DFT-PBEsol predicts that NbCr₂C₂ in R3̄m has a D(E) averaged from about 0.2 eV below to about 0.2 eV above E_F of 0.907 states/eV per atom.
DFT-r2SCAN predicts that SrZn₂Cl₆ in C2/m (remark: doubtful) has a direction-averaged hole mass m_h (harmonic mean) of 2.126 m0.
DFT-HSE06 gives BeZnSnSiAs4 in I-4 a density of 4.913 g/cc, a nearest-neighbor distance averaged over all atoms of 2.368 Å, an a-axis lattice constant of 5.583 Å, a cell length c of 11.29 Å, an average distance from Be to its 4 nearest neighbors of 2.305 Å and an average distance from Zn to its 4 nearest neighbors of 2.445 Å.
HISS+SOC predicts that RuWO₅ in Amm2 has a D(E) averaged from about 0.2 eV below to about 0.2 eV above E_F of 0.167 states/eV per atom.